Simulation summary

| formula | symmetry | method | bulk modulus B [GPa] | experiment |
|---|---|---|---|---|
| ErWC2 | Pnma | r2SCAN meta-GGA | 224 | - |
| Ge2As2Te5 | P-3m1 | r2SCAN+D4 | 37 | - |
| ScNb3C4 | Pm-3m | r2SCAN meta-GGA | 280 | - |
| Ca4Ru6O19 | I23 | r2SCAN meta-GGA | 106 | - |
| Sc11Ge10 | I4/mmm | r2SCAN meta-GGA | 92 | - |
| chalcopyrite LiInSe2 | - | r2SCAN+rVV10 | 36 | - |
| Sr2ScNbO6 | P21/c | r2SCAN meta-GGA | 162 | - |
| Sc3PdCu8 | R-3m | r2SCAN meta-GGA | 130 | - |
| FeGeSbO6 | P4_2nm | r2SCAN+U | 223 | - |
| In4SbTe3 | I4/mmm | r2SCAN+rVV10 | 53 | - |
| RhAuBi4 | P2_1/c | r2SCAN+rVV10 | 84 | - |
| Ga4SnSb2Te | I-42m | r2SCAN meta-GGA | 48 | - |
| Co5Ga6 | Immm | r2SCAN meta-GGA | 153 | - |
| HgI7 | P-1 | r2SCAN+rVV10 | 13 | - |
| SrHf3N4 | R-3m | r2SCAN meta-GGA | 214 | - |
| alpha-LiIO3 | - | r2SCAN+U | 36 | bulk modulus 33.5 GPa |